compound; space group; system; method; result
InSiTe; R-3m; electron carriers; HSE06 + SOC; highest power factor over relaxation time (with a coefficient of at least 100 microvolt per K, 300 K) 4.9 ×10¹⁰ W/(m K² s)
ordered Mg0.5Hg0.5Se; P3m1; hole carriers; HSE06 + SOC; highest power factor over relaxation time (with a coefficient of at least 100 microvolt per K, 300 K) 5.2 ×10¹⁰ W/(m K² s)
TeS2O8; C2/m; holes; HSE06 + SOC; "highest power factor over relaxation time (300 K) 15 ×10¹⁰ W/(m K² s); highest power factor over relaxation time (600 K) 15 ×10¹⁰ W/(m K² s); highest power factor over relaxation time (900 K) 12 ×10¹⁰ W/(m K² s)"
beta-K2SO4-type dibarium silicate; -; hole carriers; r²SCAN + SOC; "highest power factor over relaxation time (300 K) 18 ×10¹⁰ W/(m K² s); highest power factor over relaxation time (600 K) 25 ×10¹⁰ W/(m K² s); highest power factor over relaxation time (900 K) 25 ×10¹⁰ W/(m K² s)"
black arsenic; -; hole carriers; HSE06 + SOC; "highest power factor over relaxation time (300 K) 12 ×10¹⁰ W/(m K² s); highest power factor over relaxation time (600 K) 33 ×10¹⁰ W/(m K² s); highest power factor over relaxation time (900 K) 56 ×10¹⁰ W/(m K² s)"
hambergite (Be2(BO3)(OH)); -; hole carriers; HSE06 + SOC; "highest power factor over relaxation time (300 K) 6.7 ×10¹⁰ W/(m K² s); highest power factor over relaxation time (600 K) 11 ×10¹⁰ W/(m K² s); highest power factor over relaxation time (900 K) 13 ×10¹⁰ W/(m K² s)"
beta-RuP4; P-1; electrons; HSE06 + SOC; highest power factor over relaxation time (with a coefficient of at least 100 microvolt per K, 300 K) 17 ×10¹⁰ W/(m K² s)
Ag2HgGeTeSe3; Cm; electrons; HSE06 + SOC; "highest power factor over relaxation time (with a coefficient of at least 100 microvolt per K, 300 K) 0.88 ×10¹⁰ W/(m K² s); highest power factor over relaxation time (with a coefficient of at least 100 microvolt per K, 600 K) 3.0 ×10¹⁰ W/(m K² s); highest power factor over relaxation time (with a coefficient of at least 100 microvolt per K, 900 K) 7.9 ×10¹⁰ W/(m K² s)"